- hexagonal Zr2NiSbP (space group P6_3/mmc, no. 194), +3.6% equibiaxial strain in (0001): PBEsol+DMFT max. long-lived d moment (PM state) 0.018 Bohr magnetons, largest instantaneous d-shell magnetic moment 0.986 Bohr magnetons, effective mass enhancement 1.040
- orthorhombic La4SbTe3 (space group Cmmm, no. 65), cell parameters taken from La4AsTe3: DFT (r2SCAN) density of states N(E) averaged over approximately EF ± 0.2 eV 0.523 states/eV per atom
- rhombohedral BaSrRhGe (space group R3m, no. 160), -3% equibiaxial strain in (0001): SG4 cell volume per atom 32.4 Å³/atom
- SnGeO3 (space group Cmcm): optB88-vdW (remark: doubtful: it relaxed to a cell whose proportions differ from the given one's by over 8%) electron effective mass 0.63 m0
- RhPt8 (space group I4/mmm): HSEsol density of states N(E) averaged over approximately EF ± 0.2 eV 1.457 states/eV per atom
- tetragonal PtAgIr6 (space group P4/mmm, no. 123): SevenNet-0 (machine-learned potential) (remark: without LO-TO splitting) maximum zone-center phonon frequency (no LO-TO splitting) 158 cm-1
- cubic NbZrAl4 (space group F-43m, no. 216): PBEsol+DMFT max. long-lived d moment (PM state) 0.083 Bohr magnetons, largest instantaneous d-shell magnetic moment 1.745 Bohr magnetons, effective mass enhancement 1.043
- monoclinic K4CuAgSbBi (space group Cm, no. 8), under uniaxial strain of +1% in the [001] direction: DFT (r2SCAN) electron effective mass 0.33 m0
- monoclinic FeTe3 (space group P2_1/m, no. 11), cell parameters taken from TiTe3: rev-vdW-DF2 density of states N(E) averaged over approximately EF ± 0.2 eV 0.735 states/eV per atom
- Ge3AsO4F3 (space group R3): DFT (PBEsol) (remark: doubtful) hole effective mass mh* harmonically averaged over directions 2.405 m0
- tetragonal Ni2AuIn (space group P4_2/mmc, no. 131): PET-OMat-S (machine-learned potential) max. Γ phonon freq. (computed cell) 216.7 cm-1, configurational energy (Fm-3m ordering taken as zero) 43.45 meV/atom
- Sr3CaZn4O8 (space group Pm): DFT (PBEsol) (remark: doubtful) hole effective mass mh* harmonically averaged over directions 3.241 m0